Simulation summary

At the HSE level, KAsOF4 [P21/c] shows a calculated minimum direct band gap of 6.51 eV and a calculated band gap including spin-orbit coupling of 6.40 eV.

At the r²SCAN level, monoclinic ytterbium tantalate (YbTaO4) [C2/c, #15] shows a density of states effective mass for electrons of 13 m₀, a N_c at 300 K of 1.2e+21 cm^-3, an E(next same-spin CB) − E(lowest CB) of 0.00 eV, an exchange splitting between the conduction band minima of the two spin channels of 3.43 eV, an effective mass of a hole (m*_h) of 4.1 m₀ and an effective hole mass for density of states calculations of 2.7 m₀.

At the r²SCAN level, orthorhombic AsMnS [Pmn21, #31] shows a mean Mn Bader volume of 11.4 Å³, a mean As Bader volume of 22.5 Å³ and a mean S Bader volume of 22.4 Å³.

At the r²SCAN level, cubic La6Mg23Se [Fm-3m, #225] shows a C11 of 61.2 GPa, a C12 of 30.7 GPa and a C44 of 32.3 GPa.

According to r²SCAN, tetragonal Cu4RbSe3 [P4/mmm, #123] has a Drude plasma frequency of 2.21 eV, a v_F,rms of 3.14 ×10⁵ m/s, a ρ_0λ product of 33.3 ×10⁻¹⁶ Ω m², an ω_p,min of 1.09 eV, a plasma frequency along the direction where it is highest of 2.59 eV and a ρ_0λ along the best axis of 24.2 ×10⁻¹⁶ Ω m².

At the r²SCAN+rVV10 level, LaAcS3 [Pnma] shows a calculated min. direct gap (incl. SOC) of 1.46 eV.

At the r²SCAN shifted to the HSE06 gap level, Li4GeRuO6 [C2] shows a n_∞ of 2.21, an optical dielectric constant of 4.89, an index of refraction n for 589 nm light of 2.01, a Δn(λ → ∞) of 0.323, a birefringence at 589 nm of 0.073 and an energy at which direct absorption first reaches 1 per micrometre of 1.78 eV.

According to r²SCAN+rVV10 shifted to the HSE06 gap, monoclinic CeS4Tl4 [C2/m, #12] has a b-axis refractive index at 589 nm of 3.24, a refractive index (589 nm, nearly ⊥ ab plane) of 3.29 and a refractive index at 589 nm for light polarized at 10° to a of 3.33.

At the r²SCAN+rVV10 level, cubic CaCl12Cs4Sn3 [Im-3m, #229] shows a Cs 5p orbital occupancy per atom of 6.0, an occupied Cs 5p band center relative to the valence band maximum of -8.79 eV, a Sn 5s orbital occupancy per atom of 1.9, an occupied Sn 5s band center relative to the valence band maximum of -5.52 eV, a Sn 5p orbital occupancy per atom of 1.4 and a Cl 3p orbital occupancy per atom of 5.6.

At the HSE level, tetragonal Ge2MnO6 [P42/mnm, #136] shows a calculated band-gap energy of 2.54 eV.

According to r²SCAN+rVV10, orthorhombic Ba5Bi2Rh [Pbam, #55] has a principal component of the electric field gradient at the rhodium site of -13.1 ×10²¹ V/m², a Rh-site field-gradient asymmetry parameter of 0.03, a principal component of the electric field gradient at the bismuth site of 12.3 ×10²¹ V/m², a Bi-site field-gradient asymmetry parameter of 0.19, a magnitude of the Bi quadrupole coupling constant of 126 MHz and a highest-frequency Bi NQR line of 20.9 MHz.

At the r²SCAN level, rhombohedral Ca3NbO6 [R-3, #148] shows a logarithmic derivative of the magnetic moment with respect to volume of 0.19 and a bulk modulus −V(∂P/∂V) of 109 GPa.

According to r²SCAN, Ba2Rh3Sn [R-3m] has a reflectivity for light of wavelength 450 nm of 45 %, a reflectivity for light of wavelength 550 nm of 51 %, a reflectivity for light of wavelength 633 nm of 57 % and a reflectivity for light of wavelength 650 nm of 57 %.

According to r²SCAN, tetragonal GeTiY [I4/mmm, #139] has a logarithmic derivative of the magnetic moment with respect to volume of 0.31 and a bulk modulus −V(∂P/∂V) of 90.0 GPa.

According to r²SCAN shifted to the HSE06 gap, K3Y2TiS6 [C2/m] has a calculated energy difference ΔE (absorption onset minus band gap) of 0.16 eV, an energy at which direct absorption first reaches 10 per micrometre of 4.14 eV, a direct absorption coefficient at 589 nm of 0.00 per μm and an ideal solar cell efficiency for a 0.5 μm thick absorber with direct absorption only of 7.3 %.

According to r²SCAN+rVV10, triclinic C15H12N2O6 [P-1, #2] has a N 2p orbital occupancy per atom of 2.7 and an occupied N 2p band center relative to the valence band maximum of -6.25 eV.

At the r²SCAN level, tetragonal GeNi2PY [I4mm, #107] shows a volume per atom of 14.9 A^3/atom.

At the r²SCAN+rVV10 level, monoclinic Mg(ClO3)2·6H2O [P21/c, #14] shows a calculated minimum direct band gap of 6.21 eV.

At the r²SCAN level, tetragonal RuSn3Y [I4mm, #107] shows a total DOS at the Fermi energy calculated with SOC of 0.37 per eV per atom.

According to HSE, monoclinic O11Sr4V4 [Pm, #6] has a calculated minimum direct band gap of 1.60 eV.

According to r²SCAN+rVV10, BaPuBr4 [C2/c] has a Pu local moment of 5.47 μ_B.

According to r²SCAN, CaRuCuGe2 [I-4m2] (remark: metallic, and in good metals electrons carry most of the heat) has an electronic thermal conductivity from the Wiedemann–Franz law at 300 K of 24 W m⁻¹ K⁻¹, a ratio of bulk to shear moduli (K/G) of 2.10, a longitudinal sound velocity of 4.93 km s⁻¹, a speed of sound (transverse waves) of 2.66 km s⁻¹, an average sound velocity of 2.97 km s⁻¹, a Debye temperature (Θ_D) of 340 K and a theoretical minimum κ_L of 0.84 W m⁻¹ K⁻¹.

According to r²SCAN+rVV10, triclinic C32H28MnO10 [P-1, #2] has a VB1–VB2 splitting in the spin channel of the VBM of 0.32 eV.

At the r²SCAN level, LaAu4Ge2 [Cmmm] shows an imaginary part of the dielectric constant due to interband transitions at 3 eV of 13 and an imaginary part of the dielectric constant due to interband transitions at 5 eV of 6.5.